Calculated properties

| compound | case | method | remark | core-level Co 2p3/2 binding-energy shift (relative to the substrate's own line) [eV] |
|---|---|---|---|---|
| clean (0001) surface of cobalt | surface Co atom (bonded to 9 Co, and to I and Hf of the adsorbate; level with the adsorbate-free surface's top heavy atom; one of 2 alike) beside intact adsorbed HfI4, surface concentration Γ = 1.19 nm⁻² | PBEsol ΔSCF on r2SCAN+rVV10 geometries | its lab check passed, but had no case like this; about the mean of a spin-split line | -0.16 |